MgZn6O7 (Cm), +0.5% biaxial strain in the (001) plane; SevenNet-0 (machine-learned potential); elastic strain energy 0.244 meV/atom; direction-averaged in-plane stress σ_ip (positive for tension) 0.632 GPa
ordered Ta0.5Nb0.5C (No. 187), +1.5% biaxial strain in the (10-10) plane; AM05 (remark: doubtful: it includes the strain energy of another functional's geometry); elastic strain energy 7.961 meV/atom
SiO2 (No. 9), +3% uniaxial strain along [010]; DFT-PBE; elastic strain energy 1.289 meV/atom; longitudinal stress in uniaxial tension (+) or compression (−) 0.948 GPa
GaAl11 (No. 38), +2.25% shear strain between [010] and [001]; PET-MAD-S 1.6 (machine-learned potential); elastic strain energy 0.716 meV/atom; shear stress 0.663 GPa
CsCl-type CsAu (Pm-3m), -1.2% uniaxial strain along [001]; SevenNet-l3i5+D3(BJ) (machine-learned potential); elastic strain energy 0.322 meV/atom; longitudinal stress in uniaxial tension (+) or compression (−) -0.225 GPa
Ag2TaSbO6 (No. 148), +1.8% shear strain between [1-100] and [0001]; DFT-PBE; elastic strain energy 1.056 meV/atom; shear stress 1.526 GPa
SbSeI (No. 62), +1% uniaxial strain along [100]; r²SCAN+D3(BJ) (remark: doubtful: it includes the strain energy of another functional's geometry); elastic strain energy -1.072 meV/atom
LiRh3 (No. 44), -0.8% biaxial strain in the (100) plane; PET-MAD-S 1.6 (machine-learned potential); elastic strain energy 1.722 meV/atom; direction-averaged in-plane stress σ_ip (positive for tension) -2.627 GPa
Si2GeN4 (No. 1), -0.5% uniaxial strain along [010]; PET-OMat-S (machine-learned potential); elastic strain energy 0.242 meV/atom; longitudinal stress in uniaxial tension (+) or compression (−) -1.394 GPa
RbLaSn2O6 (No. 123), +1.5% biaxial strain in the (100) plane, other dimensions held; MACE-MPA-0 (machine-learned potential); elastic strain energy 6.448 meV/atom; direction-averaged in-plane stress σ_ip (positive for tension) 4.696 GPa
TlFeO3 (No. 167), -3% biaxial strain in the (10-10) plane, other dimensions held; DFT-PBE (remark: doubtful); elastic strain energy 22.32 meV/atom
Ge3Si (P3m1), -3% biaxial strain in the (0001) plane; PW91; elastic strain energy 24.02 meV/atom; direction-averaged in-plane stress σ_ip (positive for tension) -5.897 GPa
CdZn3Se2Te2 (Pm), +1.2% biaxial strain in the (001) plane; DFT-r2SCAN; elastic strain energy 2.212 meV/atom; direction-averaged in-plane stress σ_ip (positive for tension) 1.154 GPa
TiMoS2Se2 (No. 156), +1% uniaxial strain along [11-20]; PBE+D3(BJ); elastic strain energy 0.807 meV/atom; longitudinal stress in uniaxial tension (+) or compression (−) 1.460 GPa
PbSbAsO6 (P312), -2.4% biaxial strain in the (0001) plane; DFT (LDA); elastic strain energy 15.68 meV/atom; direction-averaged in-plane stress σ_ip (positive for tension) -7.739 GPa
CdI2-type MgBr2, +0.5% biaxial strain in the (0001) plane; PET-MAD-S 1.6+D3(BJ) (machine-learned potential); elastic strain energy 0.330 meV/atom; direction-averaged in-plane stress σ_ip (positive for tension) 0.393 GPa
AlVC2 (P3m1), +2% biaxial strain in the (0001) plane; PET-OMat-S (machine-learned potential); elastic strain energy 10.20 meV/atom; direction-averaged in-plane stress σ_ip (positive for tension) 7.041 GPa
ordered TiSe1.5Te0.5 (No. 156), +1% biaxial strain in the (0001) plane; DFT (LDA) (remark: doubtful: it includes the strain energy of another functional's geometry); elastic strain energy 5.183 meV/atom
ZrSe2, ultrathin sheet, +3% uniaxial strain in its plane, at right angles to a shortest lattice vector; DFT-PBEsol; elastic strain energy 7.162 meV/atom; uniaxial stress as force per unit width (positive for tension) 1.877 N/m
NaAgCl2 (No. 164), -2.25% biaxial strain in the (0001) plane; DFT (LDA); elastic strain energy 2.263 meV/atom; direction-averaged in-plane stress σ_ip (positive for tension) -0.855 GPa
Hf4ZnSn (No. 12), +1.5% biaxial strain in the (001) plane; PET-OMat-S (machine-learned potential); elastic strain energy 4.613 meV/atom; direction-averaged in-plane stress σ_ip (positive for tension) 2.374 GPa
BSb, ultrathin sheet, +2.4% biaxial strain in its plane; PBE+D3(BJ); elastic strain energy 25.97 meV/atom; mean in-plane 2D stress (positive = tensile) 2.713 N/m
AgCuS2 (P21/c), +0.75% biaxial strain in the (001) plane; PET-OMat-S (machine-learned potential) (remark: doubtful: it relaxed to a cell whose proportions differ from the given one's by over 8%); elastic strain energy 0.490 meV/atom; direction-averaged in-plane stress σ_ip (positive for tension) 0.554 GPa
Sn3S5Se (No. 156), +1.5% biaxial strain in the (0001) plane; PBE+D3(BJ); elastic strain energy 4.278 meV/atom; direction-averaged in-plane stress σ_ip (positive for tension) 1.979 GPa